Crystal; Symmetry; Functional; Remark; Result
InAsSe₃; Cmc2₁; HSE06+D3; -; mean atomic volume 23 Å³/atom
Sc₃Ir₂; P3̄m1; r2SCAN+rVV10; -; net magnetic moment μ 0.0 μB/atom
Zr₂Au; I4/mmm; r2SCAN, harmonic; -; "r2SCAN frequency of the highest-lying Γ phonon before the LO-TO correction 215 cm⁻¹; frequency of the leading phonon instability in r²SCAN (negative, 0 if no mode is unstable) -21 cm⁻¹; r2SCAN-calculated lowest optical vibrational frequency at Γ (minus sign for imaginary modes) 86 cm⁻¹; maximum phonon wavenumber at the r2SCAN level 219 cm⁻¹; lowest phonon frequency at cell-doubling wave vectors from r2SCAN (negative values denote imaginary modes) -21 cm⁻¹"
Cu6ScO8; Fm-3m; r2SCAN+U; the magnetic order is undecided; "maximum on-site magnetic moment 0.63 μB; magnetization 0.06 T; FM stabilisation energy against the most favourable competing order -31 meV per magnetic atom"